## AgRh₂Zr₂ (space group No. 127), (100)-oriented surface, 3.7 Å thick layer
WC results
calculated energy band gap: 0.00 eV

## CaSiSr (space group No. 216), (110)-oriented surface, 10.4 Å thick layer
evGW0@r²SCAN results
calculated energy band gap: 1.25 eV

## LaSr₂Te₃ (space group No. 164)
vdW-DF results
calculated energy band gap: 0.00 eV

## InAl2Ga2BP6 (space group Cm)
HSEsol results
calculated energy band gap: 1.39 eV